First-principles data

compound & symmetry & system & theory & remark & binding energy (positive for attraction) [eV] \\
\hline
Ru & P6$_3$/mmc & Cu-Cl complex (substitutional Cu and off-center substitutional Cl on two Ru sites), separated by 3.68 Å, their lattice sites by 4.27 Å, 3 host atoms adjacent to both, 3 Ru around Cl, 96-site supercell & RPBE on rescaled r²SCAN geometries & the same calculation in r2SCAN missed its lab check on indium's pairs in Cu and Ag; may include binding to the vacancy beside Cl & -0.045 \\
Mo & Im-3m & interstitial C paired with interstitial O, 2.90 Å pair in a 108-site cell, first shells of 6 Mo for C and 5 Mo for O, 1 host atom common to both & r²SCAN & not checked against measurements; the interaction reaches far, so further shells and periodic images may matter & 0.466 \\